First-principles data

With r²SCAN+rVV10, we obtain for amorphous SiMgYAlOxNy (Si:Mg:Y:Al = 62:17:11:10, O:N = 44:56) (remark: a learned potential made the glass; this method failed its lab check; its conductivities tend to be low) an AF thermal conductivity at 100 K of 0.450 W/(m K), an AF thermal conductivity at 150 K of 0.687 W/(m K), an AF thermal conductivity at 200 K of 0.863 W/(m K), an AF thermal conductivity at 250 K of 0.992 W/(m K), an AF thermal conductivity at 400 K of 1.21 W/(m K) and an AF thermal conductivity at 500 K of 1.29 W/(m K).

With DFT (r2SCAN), we obtain for amorphous Al0.64B0.3Ge0.06O1.53 (remark: a learned potential made the glass) a static k value of 6.626.

With r²SCAN+rVV10, we obtain for amorphous Al58Si42 oxide (remark: a learned potential made the glass; this method failed its lab check; its conductivities tend to be low) a κ at room temperature in the Allen-Feldman model of 1.11 W/(m K) and a thermal diffusivity α at room temperature of 0.524 mm²/s.

Calculations on amorphous Ti0.74Nb0.2Ta0.06O2.13 with r²SCAN+rVV10 (remark: a learned potential made the glass) yield a mass density of 4.43 g cm⁻³.